Calculated properties

* InGaS3 (R3c), Si substituting for Ga, 1 in 8: DFT-r2SCAN (remark: doubtful) substitution energy 1.16 eV
* cubic Sr2ZrTiO6 (Fm-3m): PBE+U (remark: doubtful: it includes the strain energy of another functional's geometry) energy of mixing from SrTiO3 and SrZrO3 in the Pm-3m structure -0.685 meV/atom
* trigonal HfZrMoN3 (P3m1), neutral missing N atom (v(N)) (site 1 of 6), 48-atom supercell: DFT (LDA) density of states within about 0.4 eV of the Fermi level 0.426 states/eV per atom
* rhombohedral Ni4AgCuSn2 (R-3m), substitutional Mn impurity at the Ni site (Mn(Ni)) (next to 3 Ag, 1 Cu, 6 Ni and 4 Sn), 25% Mn doping: DFT-r2SCAN density of states within about 0.4 eV of the Fermi level 0.530 states/eV per atom, spin polarisation near the Fermi level -19.24 %, net spin moment of the cell 4.133 μB, largest spin moment on one atom 3.892 μB
* YRh5 (P6/mmm): SevenNet-l3i5 (machine-learned potential) formation energy -0.31 eV/atom
* triclinic NaAgP4Bi2Se12 (P1): optB88-vdW (remark: doubtful) mean electron effective mass 1.03 m_e
* AgCuAs2S2 (Pmn21): PET-OMAD-S (machine-learned potential) formation energy -0.11 eV/atom
* orthorhombic SnGeO4 (Pmn2_1), substitutional In impurity at the Sn site (In(Sn)), 1 out of 4: DFT-PBEsol substitution energy 2.28 eV
* cubic potassium antimonide, neutral missing K atom (v(K)) (next to 8 K), 32-atom supercell: DFT-PBEsol mean outward shift of the defect site's first shell of neighbours -0.268 Å, largest shift of a host atom 0.268 Å
* trigonal GaAlAs2 (P3m1), neutral Al-on-As antisite (Al(As)) (site 5 of 6), 36-atom supercell: DFT-PBEsol mean outward shift of the defect site's first shell of neighbours 0.048 Å, largest shift of a host atom 0.162 Å
* triclinic In2GaAs3 (P1): PET-OMat-S (machine-learned potential) volume 27.6 Å³/atom
* beta-germanium nitride(0001), 6.2 Å slab: PBEsol+D3(BJ) electron affinity 5.01 eV
* orthorhombic tungsten monoboride(001), 6.2 Å slab: DFT-PBE density of states within about 0.2 eV of the Fermi level 0.616 states/eV per atom
* Ga2PAs (P3m1), (11-20) surface, 3.9 Å film: HSE06@PBE electron affinity 3.50 eV
* YIn2Cu3O6 (C2/m), (010) surface, 10.1 Å film: DFT-PBEsol surface energy 0.86 J/m2
* monoclinic AlIn3Ga2Te4S4 (Pm), neutral missing Te atom (v(Te)) (next to 2 Al, 1 Ga and 1 In), vs. pure elements, 28 atoms/cell: r²SCAN+D3(BJ)-ATM (remark: doubtful: it includes the strain energy of another functional's geometry) formation energy 0.84 eV